Computed values

According to PBEsol, a freestanding sheet of indium(II) sulfide (InS) (uniaxial strain of +3% parallel to the shortest primitive vector) has a mean nearest-neighbour distance of 2.516 Å, a thickness t measured between outermost atomic centres of 5.113 Å, a shortest S–neighbor distance in the first coordination shell of 2.516 Å, a longest S–X distance (X = first-shell neighbor) of 2.533 Å and an in-plane lateral strain of -0.936 %. At the PBE level, MgGeTi₂O₆ [R3] shows a lowest optical-branch frequency at the BZ center (negative for an imaginary mode) of 53.86 cm^-1.